r2SCAN molecular dynamics predicts that the C primary knock-on atom (PKA) in cubic SiC (space group No. 216) (bonded to 4 Si, 184-atom cell at 0 K, kicked about 3° off [111], 68° from pointing at a bonded neighbour, on a line that passes 1.6 Å from the Si atom 3.2 Å ahead) (remark: not checked against measurements) has a stored energy of the relaxed damage for a recoil energy of 20.6 eV of 6.45 eV, a stored energy of the relaxed damage for a recoil energy of 22.6 eV of 11.46 eV and a stored energy of the relaxed damage for a recoil energy of 24.8 eV of 11.46 eV. RPBE on r2SCAN geometries gives a recoiling O atom in Al2O3 (corundum structure, bonded to 4 Al, 190-atom cell at 0 K, kicked along [0.96 -1 0.04 0.74], 29° from pointing at a bonded neighbour, on a line that passes 0.8 Å from the O atom 2.6 Å ahead, one trajectory after a recoil of 46.9 eV) (remark: not checked against measurements) a total formation energy of the relaxed residual defects of 11.07 eV. PBEsol on r2SCAN geometries predicts that the As primary knock-on atom (PKA) in cubic GaAs (space group No. 216) (bonded to 4 Ga, 144-atom cell at 0 K, kicked about 3° off [-1-1-1], 3° from pointing at a bonded neighbour, on a line that passes 0.1 Å from the Ga atom 2.5 Å ahead, one trajectory after a recoil of 10.9 eV) (remark: not checked against measurements) has a total formation energy of the relaxed residual defects of 4.46 eV. HSE06 on r2SCAN geometries predicts that a recoiling Si atom in SiGe (space group F-43m) (bonded to 4 Ge, 144-atom cell at 0 K, kicked about 3° off [100], 53° from pointing at a bonded neighbour, on a line that passes 1.8 Å from the Ge atom 4.2 Å ahead, one trajectory after a recoil of 18.8 eV) (remark: not checked against measurements) has a total formation energy of the relaxed residual defects of 8.07 eV. r2SCAN molecular dynamics gives the Al primary knock-on atom (PKA) in hexagonal AlN (space group No. 186) (wurtzite structure, bonded to 4 N, 192-atom cell at 0 K, kicked along [-0.51 0.89 -0.38 -1], 42° from pointing at a bonded neighbour, on a line that passes 0.5 Å from the N atom 4.3 Å ahead) (remark: not checked against measurements) a stored energy of the relaxed damage for a recoil energy of 51.4 eV of 11.64 eV.